compound & space group & functional & remark & excess enthalpy over a mechanical mixture of I4122 CdAs$_{2}$ and I4122 HgAs$_{2}$ [meV atom⁻¹] \\
\hline
CdHgAs$_{4}$ & F222, no. 22 & vdW-DF3-opt2 & doubtful: it includes the strain energy of another functional's geometry & 6.282 \\
CdHg$_{3}$As$_{8}$ & C222, no. 21 & DFT-HSE06 & doubtful: it includes the strain energy of another functional's geometry & 2.679 \\